an optimally tuned hybrid (PBE-based) run on I-WCu2Se4 finished: tuned short-range exact-exchange admixture = 24.4 %, mean-square spread of the Wannier orbital chosen for optimal tuning = 2.72 Å²
an optimally tuned hybrid (PBE-based) run on SnO2 (space group Imm2) finished: tuned short-range exact-exchange admixture = 25.4 %, mean-square spread of the Wannier orbital chosen for optimal tuning = 0.86 Å²